Computed values

Ga₄TeSe₃ (space group P3m1), As atom occupying a Se lattice site (site 1 of 3), doped at 1 in 12, biaxially strained by +2.4% in the (0001) plane by r²SCAN+rVV10 (remark: doubtful) → net μ_spin per cell 0.437 μB, maximum atom-resolved spin moment 0.039 μB